At the r2SCAN+rVV10 level, Au$_{2}$CuIn (No. 139) shows a D(E) averaged from about 0.2 eV below to about 0.2 eV above E$_{F}$ of 0.261 states/eV per atom and a ⟨v$_{F}$⟩ of 14.05 10⁵ m/s.
At the OFR2 level, SiZr$_{5}$ (No. 155) shows a D(E) averaged from about 0.2 eV below to about 0.2 eV above E$_{F}$ of 0.925 states/eV per atom.